Simulation summary

| crystal | space group | theory | remark | lowest zone-center optical phonon frequency (negative if imaginary) [cm^-1] |
|---|---|---|---|---|
| Pd7Cu5 | C2/m | PBEsol | - | 56.93 |
| ZrNi2Cu | I4/mmm | EAM (force field) | - | 168.4 |
| Pu2Pt | Pnma | PBEsol | - | 30.33 |
| tetragonal Ag9Cu | P4/m | EAM (force field) | - | 78.26 |
| monoclinic LaAgCu | C2/m | PBEsol | - | 62.38 |
| rhombohedral MgPb2Sn2S5 | R3m | PBEsol | - | 36.56 |
| tetragonal HfZr2NbN4 | P4/mmm | PET-OMat-S (machine-learned potential) | - | 108.4 |
| rhombohedral Cd2Zn3S2Se3 | R3m | PBEsol | - | 29.52 |
| tetragonal Ti3MoRu2 | P4/mmm | PBEsol | - | 107.0 |
| orthorhombic Ba2IrO3 | Immm | SevenNet-0 (machine-learned potential) | - | 72.43 |
| Hf2TaMoSi2 | Pmn21 | PET-OMAD-S (machine-learned potential) | - | 95.64 |
| tetragonal WVO4 | P-421m | MACE-MPA-0 (machine-learned potential) | doubtful: it relaxed to a cell whose proportions differ from the given one's by over 8% | 129.5 |